In2P3N7 (space group P-42_1m), element: N | r2SCAN, with a core hole | mean N 1s core-level binding energy from core-hole calculations 395.97 eV | range of N 1s core-level binding energies across sites 0.98 eV